Calculated properties

crystal & space group & system & method & result & experiment \\
\hline
AcRh(110) slab & Pm$\bar{3}$m & - & r²SCAN+rVV10 & work function 2.76 eV & - \\
HfN on 2.5 nm HfO2 and 0.5 nm SiO2, oxygen plane with 3 C, contact plane with 2 Ta and 2 W, second plane with 1 C & - & - & PBEsol rigid separation & work of separation 8.89 J/m² & - \\
LaRh & Fm$\bar{3}$m & - & GGA-PBE & density 8.01 g/cm³; energy above competing phases 125 meV/atom; cohesive energy 5.57 eV/atom; states at Fermi level 0.17 per eV per atom & - \\
PdCu$_4$ & P2$_1$3 & - & GGA-PBE & density 9.05 g/cm³; energy above competing phases 94 meV/atom; cohesive energy 3.55 eV/atom; states at Fermi level 0.29 per eV per atom & - \\
Sc$_4$O$_4$SeS & P2/m & - & DD-r²SCANH with spin-orbit coupling & excess of the least direct gap over the band gap by DD-r2SCANH 0.80 eV & - \\
ordered K$_{0.5}$Li$_{0.5}$BiO$_3$ & P$\bar{3}$1m & - & DD-r²SCANH with spin-orbit coupling & calculated band gap 4.61 eV & - \\
YAuPb & F-43m & (110) surface & r²SCAN+rVV10 & surface energy 1.35 J/m² & - \\
TlScSe$_2$(0001) slab & P$\bar{3}$m1 & - & r²SCAN+rVV10 & ionization potential 4.12 eV & - \\
AgCd & Pm-3m & - & r²SCAN & formation energy -0.07 eV per atom & formation enthalpy = -10.9 kJ/mol (298 K) \\
LiPaO$_3$ & Immm & - & r²SCAN+rVV10 & formation energy -3.35 eV per atom & - \\
singly negative NV centre in zinc-blende SiC subjected to a lattice strain of (+2, +2, −1) percent & - & - & r²SCAN with broken-symmetry determinants & zero-spin state above the triplet 0.17 eV & - \\
Mg-doped InP (5×10¹⁶ cm⁻³) under +0.4% strain & - & - & VASP (PBEsol) & binding energy 30.4 meV; rms radius 3.32 nm; freeze-out temperature 113 K & - \\